At the r2SCAN with spin–orbit coupling level, Ti6Fe5Pt (Cmmm) shows a platinum orbital moment m_orb for S ∥ c of 0.042 μB.

At the r2SCAN with spin–orbit coupling level, orthorhombic IrRhCrMo (No. 47) shows an orbital moment μ_L of Mo for b-axis magnetisation of -0.006 μB, an orbital moment μ_L of Ir for b-axis magnetisation of 0.028 μB, a molybdenum orbital moment m_orb for S ∥ c of -0.016 μB and a chromium orbital moment m_orb for S ∥ c of 0.002 μB.

According to r2SCAN with spin–orbit coupling, tetragonal Ni2CoV (No. 123) has a cobalt orbital moment m_orb for S ∥ c of 0.040 μB.

At the r2SCAN with spin–orbit coupling level, hexagonal FeTa6As2 (No. 189) shows an iron orbital moment m_orb for S ∥ c of 0.030 μB and a m_orb(Fe) for M ∥ a of 0.032 μB.

At the r2SCAN with spin–orbit coupling level, hexagonal MnVB4 (No. 191) shows a manganese orbital moment m_orb for S ∥ c of 0.007 μB and a m_orb(Mn) for M ∥ a of -0.002 μB.

At the r2SCAN with spin–orbit coupling level, trigonal CrHgIO6 (No. 149) shows a Cr orbital moment for magnetization along [0 0.02 1] of -0.026 μB and a Cr orbital moment for magnetization along [0 1 −0.02] of -0.025 μB.

At the r2SCAN with spin–orbit coupling level, Mn2RuSe4 (C2/m) shows an orbital moment μ_L of Mn for b-axis magnetisation of 0.023 μB, an orbital moment μ_L of Ru for b-axis magnetisation of 0.035 μB, a Mn orbital moment for magnetization along [1 0 −0.29] of 0.017 μB and a Ru orbital moment for magnetization along [1 0 −0.29] of 0.023 μB.

At the r2SCAN with spin–orbit coupling level, tetragonal Au2NiFe (No. 99) shows an iron orbital moment m_orb for S ∥ c of 0.047 μB and a m_orb(Fe) for M ∥ a of 0.035 μB.